With r²SCAN+rVV10, we obtain for a surface Cu atom (bonded to 8 Cu, and to Si of the adsorbate; level with the adsorbate-free surface's top heavy atom) beside reacted SiH3(NiPr2) (split into C6H16NSi (on Cu) and H (on Cu)) on clean (100) surface of copper (adsorbate coverage of 0.99 per nm²) (remark: other products may be lower) a smallest bonded Cu–Cu distance of 2.48 Å, a maximum bond distance r_max(Cu–Cu) of 2.58 Å and a Cu–Si(ads) bond length of 2.40 Å.